orthorhombic ruthenium diboride, biaxial ε_∥ = +1.6%, (001) plane by r2SCAN => density of electronic states g(E) within roughly 0.2 eV on either side of the Fermi level 0.192 states/eV per atom, E_strained − E_unstrained 8.702 meV/atom, mean in-plane stress σ_∥ (positive = tensile) 9.487 GPa
rock-salt TaC (space group Fm-3m) by SCAN => density of electronic states g(E) within roughly 0.2 eV on either side of the Fermi level 0.299 states/eV per atom, avg. Fermi velocity v_F 10.07 10⁵ m/s
tetragonal Ba₂CuSe₆Te (space group I4/m, no. 87), external pressure of 1.5 GPa by r2SCAN => density of electronic states g(E) within roughly 0.2 eV on either side of the Fermi level 0.232 states/eV per atom
orthorhombic O₄RuV (space group Cmmm, no. 65) by PBEsol => density of electronic states g(E) within roughly 0.2 eV on either side of the Fermi level 0.594 states/eV per atom
D023 titanium trialuminide by PBE => density of electronic states g(E) within roughly 0.2 eV on either side of the Fermi level 0.346 states/eV per atom
monoclinic Si₂TiZr (space group P2/m, no. 10), with the lattice vectors of ZrTiGe₂ by optB86b-vdW => density of electronic states g(E) within roughly 0.2 eV on either side of the Fermi level 0.605 states/eV per atom
hexagonal MoReSe₄ (space group P-6m2, no. 187), external pressure of 1 GPa by PBE => density of electronic states g(E) within roughly 0.2 eV on either side of the Fermi level 0.525 states/eV per atom
L12 Ni₃Pd by LAK => density of electronic states g(E) within roughly 0.2 eV on either side of the Fermi level 1.142 states/eV per atom, avg. Fermi velocity v_F 2.959 10⁵ m/s, near-E_F spin polarization -75.22 %, maximum local spin moment 0.959 μ_B
monoclinic Cr₃W₄ (space group C2/m, no. 12) by PBE => density of electronic states g(E) within roughly 0.2 eV on either side of the Fermi level 0.650 states/eV per atom
orthorhombic CoPdSi₂ (space group Pmc2₁, no. 26) by RPBE => density of electronic states g(E) within roughly 0.2 eV on either side of the Fermi level 0.295 states/eV per atom
TaZrCN (space group P3m1), -2.4% uniaxial strain along [1-100] by PBEsol => density of electronic states g(E) within roughly 0.2 eV on either side of the Fermi level 0.693 states/eV per atom, avg. Fermi velocity v_F 3.070 10⁵ m/s, E_strained − E_unstrained 8.649 meV/atom, applied uniaxial stress (σ > 0 for tension) -10.02 GPa
cubic GeTa (space group F-43m, no. 216) by RPBE => density of electronic states g(E) within roughly 0.2 eV on either side of the Fermi level 0.845 states/eV per atom, avg. Fermi velocity v_F 3.709 10⁵ m/s, C11 93.95 GPa, C12 79.26 GPa, C44 -9.83 GPa
hexagonal HfSeTe (space group P-6m2, no. 187) by rev-vdW-DF2 => density of electronic states g(E) within roughly 0.2 eV on either side of the Fermi level 0.347 states/eV per atom
orthorhombic SiW (space group Cmmm, no. 65), with the lattice vectors of TiSi by PBEsol => density of electronic states g(E) within roughly 0.2 eV on either side of the Fermi level 0.736 states/eV per atom, avg. Fermi velocity v_F 6.759 10⁵ m/s
rhombohedral CHf₅N₄ (space group R-3m, no. 166), biaxial ε_∥ = -2.4%, (0001) plane by r2SCAN => density of electronic states g(E) within roughly 0.2 eV on either side of the Fermi level 0.251 states/eV per atom
monoclinic HfSi₄W (space group C2/m, no. 12) by LDA => density of electronic states g(E) within roughly 0.2 eV on either side of the Fermi level 0.276 states/eV per atom
tetragonal LuO₂ (space group P4/nmm, no. 129) by PBEsol => density of electronic states g(E) within roughly 0.2 eV on either side of the Fermi level 0.329 states/eV per atom
NbSi2CGe2 (space group P3m1) by r2SCAN => density of electronic states g(E) within roughly 0.2 eV on either side of the Fermi level 0.351 states/eV per atom
L11 PtAg (space group R-3m) by PBEsol => density of electronic states g(E) within roughly 0.2 eV on either side of the Fermi level 0.394 states/eV per atom, avg. Fermi velocity v_F 8.419 10⁵ m/s
1T-palladium ditelluride by LDA (VWN) => density of electronic states g(E) within roughly 0.2 eV on either side of the Fermi level 0.480 states/eV per atom, avg. Fermi velocity v_F 6.650 10⁵ m/s
delta-tungsten mononitride (space group P-6m2, no. 187), uniaxially strained by +0.75% along [11-20] by PBE => density of electronic states g(E) within roughly 0.2 eV on either side of the Fermi level 0.518 states/eV per atom, avg. Fermi velocity v_F 6.963 10⁵ m/s, E_strained − E_unstrained 0.918 meV/atom, applied uniaxial stress (σ > 0 for tension) 3.730 GPa
A15 Mo₃Os by LDA => density of electronic states g(E) within roughly 0.2 eV on either side of the Fermi level 1.058 states/eV per atom
rhombohedral Sb (space group R-3m), -1.5% biaxial strain in the (10-10) plane by LDA (remark: doubtful: the k-mesh, or the interpolation on it, may be too coarse) => density of electronic states g(E) within roughly 0.2 eV on either side of the Fermi level 0.083 states/eV per atom
monoclinic BGa₂N₄Sb (space group Cm, no. 8), external pressure of 5 GPa by PBE => density of electronic states g(E) within roughly 0.2 eV on either side of the Fermi level 0.094 states/eV per atom
orthorhombic N₃Nb₂Ta (space group Amm2, no. 38) by PBEsol => density of electronic states g(E) within roughly 0.2 eV on either side of the Fermi level 0.088 states/eV per atom
hcp platinum (space group P6₃/mmc, no. 194) by PBEsol => density of electronic states g(E) within roughly 0.2 eV on either side of the Fermi level 1.859 states/eV per atom, total energy with respect to the face-centered cubic phase 62.85 meV/atom
orthorhombic HfN₄Ti₃ (space group Cmmm, no. 65) by vdW-DF-C09 => density of electronic states g(E) within roughly 0.2 eV on either side of the Fermi level 0.407 states/eV per atom
tetragonal GaSeTeTl (space group P4mm, no. 99), external pressure of 6 GPa by PBEsol => density of electronic states g(E) within roughly 0.2 eV on either side of the Fermi level 0.394 states/eV per atom, avg. Fermi velocity v_F 8.558 10⁵ m/s
monoclinic N₂TaW (space group Cm, no. 8), with the lattice vectors of TaNbN₂ by PBEsol => density of electronic states g(E) within roughly 0.2 eV on either side of the Fermi level 0.509 states/eV per atom
trigonal Ir₂Rh (space group P-3m1, no. 164), with the lattice vectors of RhCo₂ by PBE => density of electronic states g(E) within roughly 0.2 eV on either side of the Fermi level 0.802 states/eV per atom, avg. Fermi velocity v_F 7.394 10⁵ m/s
monoclinic Re₂TaTi (space group P2/m, no. 10), -1.5% (001) biaxial strain, out-of-plane dimension fixed by r2SCAN => density of electronic states g(E) within roughly 0.2 eV on either side of the Fermi level 0.453 states/eV per atom
monoclinic Al₄LuNa (space group Pm, no. 6), with the lattice vectors of NaScAl₄ by PBEsol => density of electronic states g(E) within roughly 0.2 eV on either side of the Fermi level 0.439 states/eV per atom